KEuW2O8 (No. 15) | r2SCAN meta-GGA | electron mass (normal to the bc plane) 20 m_e